DFT (r2SCAN) predicts that ZnO (wurtzite), Be content 25% of cation sites ((0001) film at +2% biaxial strain, one quasi-random Zn36Be12O48 cell) (remark: the same calculation in r2SCAN+rVV10 missed its lab check) has an ε_∞ perpendicular to c of 3.88 and an electronic dielectric constant along [0001] of 3.91.
DFT (r2SCAN) predicts that AlN (wurtzite), La content 8.33% of cation sites ((0001) film at +2% biaxial strain, one quasi-random Al44La4N48 cell) (remark: the same calculation in r2SCAN+rVV10 missed its lab check) has an ε_∞ perpendicular to c of 4.70 and an electronic dielectric constant along [0001] of 4.80.
DFT-LDA predicts that wurtzite-structure GaN containing 4.17 at.% calcium and 2.08 at.% tantalum relative to total cations (stress-free, one quasi-random Ga45Ca2TaN48 cell) (remark: the same calculation in r2SCAN+rVV10 missed its lab check) has an ε_∞ perpendicular to c of 5.82 and an electronic dielectric constant along [0001] of 6.01.
DFT (r2SCAN) gives wurtzite Zn0.67Mg0.33O with germanium substituted on 2.08% of cation sites and a compensating cation-vacancy concentration of 2.08% of cation sites (stress-free, one quasi-random Zn30Mg16GeO48 cell) (remark: the same calculation in r2SCAN+rVV10 missed its lab check) an ε_∞ perpendicular to c of 3.60 and an electronic dielectric constant along [0001] of 3.66.